First-principles data

Task: estimate the CCSD(T)//PBE0-D3(BJ) result for the gas-phase reaction SiCl4(PH3) → SiCl4 + PH3 (remark: not checked against measurements; a ligand is only loosely held).
Answer: bond-breaking enthalpy at 298 K 1.9 kJ/mol

Q: What does r2SCAN-D4//ωB97X-D3(BJ) give for the gas-phase dissociative ionization e⁻ + Hf(MeCp) → Hf + MeCp⁺ + 2 e⁻ (remark: not checked against measurements; an atom's spin-orbit lowering may be too small; a ground state's spin is unsure)?
A: The 0 K thermochemical threshold energy is 12.04 eV.

Q: What does HSE06-D3(BJ)//r2SCAN+rVV10 with a ωB97M-V cluster correction give for the reaction In(CH3)3(g) → In(CH3)2* + CH3* (dissociative adsorption) at the two atoms of one dimer (bare Si and bare Si) on otherwise Cl-passivated Si(001)-(2 × 1) surface (lateral cell size 2.36 nm²) (remark: not checked against measurements)?
A: The energy of reaction from isolated reactants to product is -3.56 eV.

Q: What does CCSD(T)//ωB97X-D3(BJ) give for the gas-phase oxidative addition Ir(C2H4)Cp + H2O → IrH(C2H4)Cp(OH) (remark: the same calculation in ωB97M-V missed its lab check on transition metals' reaction enthalpies)?
A: The enthalpy of reaction at 298 K is -83.4 kJ/mol.

Q: What does rev-vdW-DF2//r2SCAN+rVV10 give for the reaction 1/2 F2(g) → F(surface) on clean W(110) surface after uptake of 14.2 F atoms/nm² (A = 0.85 nm² per surface cell) (remark: r2SCAN+rVV10 missed its lab check)?
A: The mean reaction energy between zero coverage and this coverage is -3.85 eV and the mean ΔE_rxn from 10.6 nm⁻² up to this coverage is -3.63 eV.

Q: What does LAK on r2SCAN geometries give for an O atom (bonded to 1 In and 2 Ga; 2.87 Å from the defect) at an O vacancy (charge +2; the missing O was bonded to 2 In and 1 Ga; nearest metals Ga at 2.0 Å, Ga at 2.4 Å, In at 2.4 Å, In at 3.0 Å and Ga at 3.0 Å) in non-crystalline In–Ga–Zn oxide with [In]:[Ga]:[Zn] = 1:3:2 (remark: such values missed their lab check; a learned potential made the glass; includes a lasting rearrangement of the glass)?
A: The electric quadrupole coupling constant C_Q of the O-17 nucleus is 4.54 MHz.

Task: estimate the ωB97M(2)//PBE0-D3(BJ) result for the gas-phase reaction AlMe2(NHMe) → AlMe2 + NHMe (remark: not checked against measurements).
Answer: bond-breaking enthalpy at 298 K 430.7 kJ/mol

Q: What does DD-PBE0 give for hydrogen interstitial (H_i) in amorphous In-Ga oxide with In:Ga = 1:5 (per-site values, averaged) (remark: a learned potential made the glass; not checked against measurements; some of its traps are shallow in r2SCAN, and may ionise in a larger cell)?
A: The (+1/-1) transition level below the conduction band is 0.12 eV and the energy separation E_C − E_T for the +1/-1 transition, each charge state having made any downhill hop is 0.09 eV.

Task: estimate the RPBE//r2SCAN+rVV10 result for the reaction Hf* + 4 F* + pyridine(g) → Hf vacancy + HfF4(py)(g) (py = pyridine) at a top Hf atom (originally bonded to 5 F and 1 O) on amorphous HfO2 with 6.7 F per nm² (1.19 nm² cell) (remark: not checked against measurements; one patch of a glass that a learned potential made; the surface is metastable, as it has a lower form).
Answer: ΔE_overall per atom removed 0.83 eV

Task: estimate the r2SCAN+rVV10//rev-vdW-DF2 result for the reaction Co(acac)3(g) + AlH(CH3)2(g) → CoAl(s) + 11/5 CH2CCHCCH(g) + 6 CO(g) + 48/5 H2(g) (acac: acetylacetonate) (remark: this method missed its lab check, putting depositions too far uphill).
Answer: electronic reaction energy ΔE_r 20.45 eV, Δ_rG at 200 °C, p_i = 1 bar for every gas 7.20 eV, Δ_rG at 300 °C, p_i = 1 bar for every gas 4.95 eV and Δ_rG at 400 °C, p_i = 1 bar for every gas 2.69 eV

Task: estimate the r2SCAN+rVV10 result for initially bare monoclinic ZrO2(-111), after adsorbing 3.0 HF per nm² (1.33 nm² cell) (remark: a rebuilt layer, which a real surface needn't reach; from a provisional projection).
Answer: avg. ICOHP (O–Zr back bonds, intact), before modification, surface O binding 1 added H -6.47 eV and final-state average ICOHP of the unbroken back bonds to Zr of surface O atoms having 1 added H neighbours -4.00 eV

Q: What does r2SCAN+rVV10//rev-vdW-DF2 give for the dissociation of Ru(C6H6)(chd)* into Ru(C6H6)* and chd* on Ru(10-15) (chd: 1,3-cyclohexadiene) (remark: this method puts whole depositions too far uphill)?
A: The ΔE_r (each adsorbed species calculated separately) is -2.17 eV.

Q: What does r2SCAN+rVV10 give for one Ne atom in amorphous SiO2 with one OH group to six Si (modelled as Si36O75H6) (at one cell's bottleneck, in a ring of 7 Si and 7 O atoms, centred 2.15 Å from the nearest atom of the undisturbed glass, closest contact Ne to O 2.52 Å) (remark: the glass is a bond-switching model)?
A: The hop length is 4.3 angstrom, the largest net atomic displacement in the glass network on barrier crossing is 0.2 angstrom, the energy barrier for that single jump from its higher-energy side at coarser settings is 0.15 eV and the migration energy E_m for that individual jump from its deeper side, computed with coarser settings is 0.35 eV.

Task: estimate the transition-state theory on r2SCAN+rVV10 result for octylphosphonic acid adsorbed on a-Si3N4 slab terminated by NH2 (4.3 nm⁻²) and NH (4.3 nm⁻²) (2.33 nm² supercell, gas pressure 10 Pa) (remark: not checked against measurements; one patch of a glass that a learned potential made; the slab has a lower form).
Answer: common logarithm of the fraction of sites occupied by the intact molecule at equilibrium at 250 °C, disregarding reactions -0.2

Task: estimate the HSE06 result for hydrogen interstitial close to the amorphous Al2O3/amorphous InGaZnO4 interface (z = 2.1 Å into a-InGaZnO4 (z = 0 at interface 1), nearest bonded atoms 1 O at q = +1 and 1 Zn at q = -1) (remark: one site in one model; a metastable level; this method missed its lab check).
Answer: trap energy E_T − E_V for the 0/-1 transition, with respect to the a-InGaZnO4 valence band 1.73 eV, CTL (0/-1) depth below the a-InGaZnO4 CBM 0.90 eV, trap energy E_T − E_V for the 0/-1 transition, with respect to the a-Al2O3 valence band 1.32 eV and CTL (0/-1) depth below the a-Al2O3 CBM 4.12 eV

Task: estimate the rev-vdW-DF2 result for CH3I adsorbed on (10-11)-oriented ε-TaN terminated by nitrogen atoms (remark: this method missed its lab check).
Answer: E_ad (negative = bound) -1.50 eV and formation energy referenced to gas-phase CH4, HI and H2 -0.84 eV

Q: What does transition-state theory on optB88-vdW//r2SCAN+rVV10 (no better than guessing on published processes) give for the initial uptake of MoCl5 after the inhibitor butylphosphonic acid (100 Pa; a full layer wherever it stays) on clean Cu(111) vs. amorphous SiO2 with 4.1 OH/nm² (precursor pressure of 10 Pa) (remark: r2SCAN+rVV10 missed its lab check on sticking probabilities; first steps on ideal surfaces, not a film's selectivity; one patch of a glass that a learned potential made; the limits are for a further step that takes 1 s or no time; the slab has a lower form; this approach missed its lab check on selectivity; uptake on Cu(111) is rough; uptake on SiO2 is rough)?
A: The log10 uptake-rate ratio, Cu(111) over SiO2, at 250 °C (lower bound) is -29.4, the log10 uptake-rate ratio, Cu(111) over SiO2, at 400 °C (lower bound) is -23.1, the log10 uptake-rate ratio, Cu(111) over SiO2, at 550 °C (lower bound) is -18.8, the upper bound for the uptake rate on Cu(111) relative to that on SiO2, as log10, at 250 °C is -27.1, the upper bound for the uptake rate on Cu(111) relative to that on SiO2, as log10, at 400 °C is -21.0 and the upper bound for the uptake rate on Cu(111) relative to that on SiO2, as log10, at 550 °C is -17.2.

Task: estimate the r2SCAN-D4//ωB97X-D3(BJ) result for the gas-phase dissociative electron attachment e⁻ + c-C4F7 → c-C4F6 + F⁻ (parent molecule: heptafluorocyclobutyl radical) (remark: not checked against measurements).
Answer: 0 K thermochemical threshold energy -0.79 eV

Task: estimate the RPBE//PBE0-D3(BJ) result for the gas-phase reaction MoCp(CO)2(NO) → MoCp(CO)(NO) + CO (remark: the same calculation in ωB97M-V missed its lab check; a ground state's spin is unsure).
Answer: reaction enthalpy at 298 K 203.6 kJ/mol

Q: What does r2SCAN+rVV10//rev-vdW-DF2 give for an adlayer of atomic Al on Mo(111) (1.2 nm² cell) (remark: not checked against measurements; lies above a mixture of thinner and denser layers in rev-vdW-DF2)?
A: The average formation energy per adsorbate with respect to solid Al, 2.5 adsorbates/nm² is -1.45 eV.

Q: What does r2SCAN with HSE06 band edges give for Fe at an interstitial site (Fe_i) in monoclinic InAl7N8 (Cm, no. 8) (ordered phase of the alloy) (remark: a lower state may be missing; less sure for a partly filled d or f shell; the host's gap may be too narrow)?
A: The (+2/+1) double donor level above the valence band is 2.44 eV, the (+2/+1) double donor level below the conduction band is 2.09 eV, the (+1/0) donor level above the valence band is 3.43 eV and the (+1/0) donor level below the conduction band is 1.10 eV.

Q: What does HSE06-D3(BJ) on r2SCAN+rVV10 geometries give for one neon atom on free-standing single-layer hexagonal BN containing a single nitrogen vacancy (the relaxed defect's two sides differ, and one is called the upper, in its physisorption well on the upper side)?
A: The total magnetic moment is 1 μB and the computed occupied–unoccupied gap at the Brillouin-zone centre (71-atom periodic sheet) is 1.85 eV.

Q: What does LAK on r2SCAN geometries give for an O atom (neighbours Ga at 1.84 Å (which has 4 O), Ga at 1.88 Å (3 O), Zn at 1.99 Å (4 O); 2.9 Å from the defect) at an O vacancy (charge +1; the missing O was bonded to 2 Ga and 1 Zn; nearest metals Ga at 1.7 Å, Ga at 2.2 Å, Ga at 3.1 Å, Zn at 3.3 Å and Zn at 3.4 Å) in non-crystalline In–Ga–Zn oxide with [In]:[Ga]:[Zn] = 1:1:2 (remark: not checked against measurements; a learned potential made the glass; this form is never the stable one in HSE06)?
A: The ¹⁷O isotropic hyperfine coupling constant is -104 MHz, the principal ¹⁷O HFCC (smallest in magnitude) is -92.0 MHz, the intermediate-magnitude principal value of the ¹⁷O hyperfine tensor is -93.0 MHz and the ¹⁷O hyperfine principal value (largest in magnitude) is -126 MHz.

Task: estimate the r2SCAN + transition-state theory with a kT/h prefactor result for a Si dangling bond with back-bonds to two Si and one Ge near the interface between the HfO2/SiO2 bilayer and Si0.5Ge0.5(001) pseudomorphic to Si (0.6 Å into the Si0.5Ge0.5 from interface 4, the lower (001) face of Si0.5Ge0.5 against SiO2, total charge 0, reaction: Si• + H2 → Si-H + H) (remark: one path at one site in one model; the released atom ends up bonded, not free; the same calculation in HSE06 missed its lab check).
Answer: log₁₀ of the forward reaction rate (s⁻¹) including zero-point energy at 125 °C 2.3 and log₁₀ of the forward reaction rate (s⁻¹) including zero-point energy at 400 °C 6.9